DFT results

TiNbSi4 (space group F222) by PBEsol => V/N 14.1 A^3/atom
fluorite-type PtSn2 (space group Fm-3m, no. 225), Al(Sn), 1/16 substitution by r²SCAN+SOC => density of electronic states g(E) within roughly 0.4 eV on either side of the Fermi level 0.305 states/eV per atom
Au4Ag5In(100) (space group C2/m, no. 12), 14.5 Å thick film by r²SCAN+D3(BJ)-ATM => density of electronic states g(E) within roughly 0.2 eV on either side of the Fermi level 0.272 states/eV per atom
MgHf2Ni4Al(11-20) (space group P-3m1, no. 164), 10.3 Å thick film by HSE06 => density of electronic states g(E) within roughly 0.2 eV on either side of the Fermi level 0.473 states/eV per atom
KLiCu2Br4 (space group I222, no. 23) by PBEsol+D3(BJ) => m_e* 0.52 m₀
MgGaAs (space group C2, no. 5) by PBEsol => frequency of the lowest Γ-point optical mode (negative values denote imaginary frequencies) 46.51 cm-1
NaAuSe2 (space group P21/c, no. 14), neutral He(i), 32-atom cell, chemical potentials of the pure elements by SevenNet-l3i5+D3(BJ) (machine-learned potential) => energy of formation 0.19 eV
TiMo3 (space group Cmmm, no. 65) by r²SCAN+SOC => V/N 15.7 A^3/atom